With r²SCAN+SOC, we obtain for a neutral Hf vacancy (site 2 of 2) in Hf2TaAlC3 [R3m] (28-atom cell) a density of states within about 0.4 eV of the Fermi energy of 0.371 states/eV per atom.
Calculations on neutral interstitial tin (Sn$_{\mathrm{i}}$) in Sn$_3$Si$_4$ [C2/m] (simulation box of 42 atoms) with HSE (remark: doubtful: the cell, or its vacuum, may be too small for this result) yield a density of states within about 0.4 eV of the Fermi energy of 0.102 states/eV per atom.
With BEEF-vdW, we obtain for a cobalt substitutional on nickel (Co$_{\mathrm{Ni}}$) (site 4 of 6) in Mn$_4$FeNi$_{15}$ [P4/mmm] (dopant: Co, 3.33%) a density of states within about 0.4 eV of the Fermi energy of 0.969 states/eV per atom, a spin polarization near the Fermi level of -1.97 % and a highest spin moment of any atom of 3.233 Bohr magnetons.
With HSE12s, we obtain for Nb$_8$Rh [I4/mmm] a density of states within about 0.4 eV of the Fermi energy of 0.761 states/eV per atom.
With r²SCAN, we obtain for Cu substituting for Al in hcp Al [P63/mmc] (1 in 36) (remark: doubtful) a density of states within about 0.4 eV of the Fermi energy of 0.352 states/eV per atom.
With optB88-vdW, we obtain for Hf5Ru6Sn [Immm] a density of states within about 0.4 eV of the Fermi energy of 0.245 states/eV per atom.
Calculations on K$_2$NbCl$_6$ [P4/mnc] with LDA yield a density of states within about 0.4 eV of the Fermi energy of 0.786 states/eV per atom.
Calculations on an indium substitutional on silicon (In$_{\mathrm{Si}}$) in ordered Sn$_{0.5}$Ge$_{0.25}$Si$_{0.25}$ [P$\bar{6}$m2] (substituted fraction x = 1/8) with GGA-PBEsol yield a density of states within about 0.4 eV of the Fermi energy of 0.127 states/eV per atom.
Calculations on a 2D sheet of NbPtS$_2$Te$_2$ with GGA-PBEsol yield a density of states within about 0.4 eV of the Fermi energy of 0.480 states/eV per atom.
Calculations on LaCu$_2$Sb$_2$Se$_2$O$_4$ [Fmmm] with rVV10 (remark: doubtful: it relaxed to a cell whose proportions differ from the given one's by over 8%) yield a density of states within about 0.4 eV of the Fermi energy of 0.303 states/eV per atom.
Calculations on a palladium substitutional on iridium (Pd$_{\mathrm{Ir}}$) in ScIrO$_4$ [P2$_1$/c] (substituted fraction x = 1/8) with BLYP yield a density of states within about 0.4 eV of the Fermi energy of 0.569 states/eV per atom.
Calculations on Ba$_3$SrCa$_2$Mg$_2$ [Immm] with BEEF-vdW yield a density of states within about 0.4 eV of the Fermi energy of 1.244 states/eV per atom.
With optB88-vdW, we obtain for a phosphorus substitutional on sulfur (P$_{\mathrm{S}}$) (site 1 of 7) in Ta$_2$Sn$_2$S$_7$Se [P3m1] (substituted fraction x = 1/28) a density of states within about 0.4 eV of the Fermi energy of 0.340 states/eV per atom.
With GGA-PBEsol, we obtain for ZrRuFeSn [F$\bar{4}$3m] a density of states within about 0.4 eV of the Fermi energy of 0.361 states/eV per atom.
Calculations on NbPd$_{12}$Al$_3$ [P4/mmm] with GGA-PBEsol yield a density of states within about 0.4 eV of the Fermi energy of 0.550 states/eV per atom.
Calculations on a neutral hafnium-site vacancy (V$_{\mathrm{Hf}}$) (site 4 of 6) in Hf$_6$TiC$_5$N$_2$ [Cm] (simulation box of 42 atoms) with r²SCAN yield a density of states within about 0.4 eV of the Fermi energy of 0.236 states/eV per atom.
With r²SCAN+rVV10, we obtain for TiMo$_2$TaS$_8$ [P$\bar{6}$m2] a density of states within about 0.4 eV of the Fermi energy of 0.290 states/eV per atom.
With HSE, we obtain for Sc$_2$CoRh$_3$Sn$_2$ [Fmmm] a density of states within about 0.4 eV of the Fermi energy of 0.416 states/eV per atom, a Hill-averaged shear modulus G$_H$ of 67.88 GPa, a VRH-averaged elastic modulus E of 179.1 GPa, a mixing energy relative to ScCo$_2$Sn and ScRh$_2$Sn in the P4/mmm structure of 87.39 meV per atom, a ν$_H$ of 0.319 and a polycrystalline longitudinal sound velocity of 5.322 km/s.
Calculations on neutral silicon on the gold site (Si$_{\mathrm{Au}}$) in NpAu$_2$Si$_2$ [I4/mmm] (simulation box of 25 atoms) with r²SCAN yield a density of states within about 0.4 eV of the Fermi energy of 0.401 states/eV per atom, a spin polarization near the Fermi level of 25.00 %, a cell spin magnetic moment of 20.4 Bohr magnetons and a highest spin moment of any atom of 3.872 Bohr magnetons.
Calculations on neutral nickel on the germanium site (Ni$_{\mathrm{Ge}}$) (site 2 of 3) in Ca$_2$Ni$_3$GaGe$_4$ [P$\bar{4}$m2] (simulation box of 30 atoms) with r²SCAN+rVV10 yield a density of states within about 0.4 eV of the Fermi energy of 0.468 states/eV per atom.
Calculations on La2Pd3AuSb4 [C222] with r²SCAN+SOC yield a density of states within about 0.4 eV of the Fermi energy of 0.362 states/eV per atom.
With r²SCAN+D3(BJ)-ATM+SOC, we obtain for a neutral tantalum-site vacancy (V$_{\mathrm{Ta}}$) in TaW$_3$N$_4$ [Pmm2] (simulation box of 32 atoms) a density of states within about 0.4 eV of the Fermi energy of 0.388 states/eV per atom.
Calculations on MnAu2Ag [I-4m2] with r²SCAN yield a density of states within about 0.4 eV of the Fermi energy of 0.320 states/eV per atom, a spin polarization near the Fermi level of -19.79 % and a highest spin moment of any atom of 4.406 Bohr magnetons.
With optB88-vdW, we obtain for a neutral Ga-on-Zr antisite in Zr2GaSb3 [P-4m2] (24-atom cell) a density of states within about 0.4 eV of the Fermi energy of 0.507 states/eV per atom.